Simulation summary

[MACE-MPA-0 (machine-learned potential)] AlMo₁₂Ti in No. 10: heat of formation = -0.1 eV per atom
[GGA-PBEsol] (100)-oriented Bi₂Se₂Te surface in No. 71, 10.6-Å-thick slab: surface energy = 0.5 J/m2
[r²SCAN] Ca₂Ga₃Ir₄Sn in No. 115, neutral Sn_Ir (site 2 of 3), 30-atom supercell: DOS within ~0.4 eV of EF = 0.409 states/eV per atom
[GGA-PBEsol] Be₂MgSe₃ in No. 9: bulk modulus B0 = 66 GPa
[r2SCAN+rVV10] Co₇Ni₂ in No. 162: DOS within ~0.4 eV of EF = 0.920 states/eV per atom, spin polarisation near the Fermi level = -67.66 %, maximum atom-resolved spin moment = 2.007 μB
[r²SCAN] GeSc₂Te in No. 166: unit-cell parameter a = 4.015 Å, c-axis lattice parameter = 20.12 Å
[r2SCAN+rVV10] Heusler AlCo₂Hf, neutral V_Hf, 32-atom supercell, elemental reference states: ΔEf = 5.4 eV
[r²SCAN] ordered Mg₀.₅Cd₀.₅S₀.₅Se₀.₅ in No. 6: calculated electronic band gap = 2.1 eV
[GGA-PBEsol] RbSn2Cl5 in Fmmm, Au substituting for Sn, 1 in 8 (remark: doubtful): net spin magnetization integrated over the cell = 0.248 μB, maximum atom-resolved spin moment = 0.047 μB
[HSE06] (101)-oriented Mo₄Ta₅V surface in No. 123, 9.4-Å-thick slab: DOS within ~0.2 eV of EF = 0.639 states/eV per atom
[r²SCAN] (112̄0)-oriented Co₂MoRh surface in No. 156, 4.0-Å-thick slab: magnetic moment = 1.1 μB per atom
[TM] (001)-oriented GePtYb surface in No. 62, 3.7-Å-thick slab: DOS within ~0.2 eV of EF = 0.404 states/eV per atom
[HSE06] GeO₄Ti, (100) surface slab, thickness ≈ 9 Å, indices referred to the ordered cell, Nb substituted for the outermost Ti: calculated electronic band gap = 0.0 eV
[r2SCAN+rVV10] ThCr2Si2-type Co₂LaP₂ (remark: doubtful: the average over energy may be far from the value at the Fermi level itself, and can even change the other way): spin polarisation near the Fermi level = 26.36 %
[AM05] (101̄1)-oriented CaMg₂O₈P₂ surface in No. 147, 7.7-Å-thick slab: ionization energy = 6.2 eV
[PET-MAD-S 1.6 (machine-learned potential)] (112̄0)-oriented Cs₅CuSb₂ surface in No. 166, 9.5-Å-thick slab: surface energy = 0.3 J/m2